First-principles data

When a freestanding (010)-oriented HfO2 thin film 6 cation layers thick, cut from the ferroelectric orthorhombic Pca2_1 phase (unpassivated film, in-plane lattice biaxially strained by +1.5%, c is the polar axis) is calculated with r2SCAN+rVV10 (remark: not checked against measurements; it may have no barrier to the lower form; only metastable), the separation of cation layers 1 and 2 (layer 1 outermost, mean of the two faces) is 2.206 Å, the separation of cation layers 2 and 3 (layer 1 outermost, mean of the two faces) is 2.669 Å and the separation of cation layers 3 and 4 (layer 1 outermost, mean of the two faces) is 2.278 Å.

When an isolated slab with 8 metal-atom layers built from bulk antipolar Pbca Hf0.5Zr0.5O2 in the (011) orientation (Miller indices referred to a 10.0 × 5.2 × 5.1 Å cell, alternating Hf and Zr planes, clean surface) is calculated with r2SCAN+rVV10 (remark: not checked against measurements), the vertical distance from cation layer 1 to cation layer 2, counted from the face where the vacuum level is higher is 1.625 Å, the vertical distance from cation layer 2 to cation layer 3, counted from the face where the vacuum level is higher is 1.888 Å, the vertical distance from cation layer 3 to cation layer 4, counted from the face where the vacuum level is higher is 1.815 Å, the vertical distance from cation layer 4 to cation layer 5, counted from the face where the vacuum level is higher is 1.826 Å, the vertical distance from cation layer 5 to cation layer 6, counted from the face where the vacuum level is higher is 1.811 Å and the vertical distance from cation layer 6 to cation layer 7, counted from the face where the vacuum level is higher is 1.882 Å.

We ran r2SCAN+rVV10 on a freestanding (111)-oriented ZrO2 thin film 5 cation layers thick, cut from the ferroelectric orthorhombic Pca2_1 phase (polar axis along c, 1 H2O adsorbed on each surface per 46 Å² cell) (remark: not checked against measurements; it may have no barrier to the lower form; only metastable) and found that its separation of cation layers 1 and 2 (layer 1 at the face with positive polarization charge) is 2.926 Å, its separation of cation layers 2 and 3 (layer 1 at the face with positive polarization charge) is 2.992 Å, its separation of cation layers 3 and 4 (layer 1 at the face with positive polarization charge) is 2.996 Å and its separation of cation layers 4 and 5 (layer 1 at the face with positive polarization charge) is 2.980 Å.

When a free-standing (110) film of 2 cation layers cut from α-PbO2-type (Pbcn) TiO2 (indexed on a 4.5 × 5.5 × 4.9 Å cell, bare) is calculated with r2SCAN+rVV10 (remark: not checked against measurements), the separation of cation layers 1 and 2 (layer 1 outermost, mean of the two faces) is 3.457 Å.